According to r2SCAN+SOC, N_{S} (site 2 of 3) in NbW3S3Se5 (space group Pm) (1-in-6 replacement) (remark: doubtful: it includes the strain energy of another functional's geometry) has a ΔE_sub of 1.67 eV.
According to LDA, Ru_{Pd} in PdSe2 (space group Pbca) (1-in-8 replacement) (remark: doubtful: it includes the strain energy of another functional's geometry) has a ΔE_sub of -0.18 eV.
At the PBEsol level, Pt_{Mg} (site 1 of 2) in clinopyroxene MgGeO3 (space group C2/c) (1-in-8 replacement) shows a ΔE_sub of 7.54 eV.
At the HSE06 level, Pt substituting for Pd in CaPdRuGe2 (space group I-4m2) (1 in 5) shows a ΔE_sub of -0.35 eV.
At the PBEsol level, Pd_{Au} (site 2 of 2) in ScRhAu2 (space group I-4m2) (1-in-16 replacement) shows a ΔE_sub of 0.00 eV.
According to rVV10, Cl_{Te} (site 5 of 5) in La2Te5 (space group P21/m) (1-in-20 replacement) (remark: doubtful: it relaxed to a cell whose proportions differ from the given one's by over 8%) has a ΔE_sub of -0.59 eV.
According to optB88-vdW, Sn_{Mg} in Mg2C3 (space group C2/m) (1-in-24 replacement) (remark: doubtful: it includes the strain energy of another functional's geometry) has a ΔE_sub of 3.29 eV.
At the PET-OMat-S (machine-learned potential) level, Sb substituting for Sn in Pd3Sn2S2 (space group I213) (1 in 8) shows a ΔE_sub of 0.36 eV.
According to r2SCAN, Ag substituting for Mg in BaMgBiF (space group P4/nmm) (1 in 8) has a ΔE_sub of 1.23 eV.
At the MACE-MPA-0 (machine-learned potential) level, Ca substituting for Zn in Cu2ZnSnS4 (space group I-4) (1 in 4) shows a ΔE_sub of -1.73 eV.
At the MS-B86bl level, Ti substituting for Ca in Ca2ScRh7P3 (space group I-4m2) (1 in 4) (remark: doubtful: it includes the strain energy of another functional's geometry) shows a ΔE_sub of 0.39 eV.
According to rVV10, Ga substituting for Be in CsBeCuS2 (space group Cmme) (1 in 8) (remark: doubtful: it includes the strain energy of another functional's geometry) has a ΔE_sub of 2.13 eV.
According to r2SCAN, Cd_{Pd} (10-fold site) in Pd3S (space group Cmcm) (1-in-24 replacement) has a ΔE_sub of 0.16 eV.
At the HSE06 level, Cl_{O} (next to 3 Co and 1 Cu) in Cu2CoCrO4 (space group C2/m) (1-in-16 replacement) (remark: doubtful: it includes the strain energy of another functional's geometry) shows a ΔE_sub of 3.90 eV.
At the r2SCAN+SOC level, B_{N} (4-fold site) in Hf4N5 (space group I4/m) (1-in-20 replacement) (remark: doubtful: it includes the strain energy of another functional's geometry) shows a ΔE_sub of 4.29 eV.
At the r2SCAN level, Pb_{La} in double perovskite MgLa2GeO6 (1-in-6 replacement) shows a ΔE_sub of 7.74 eV.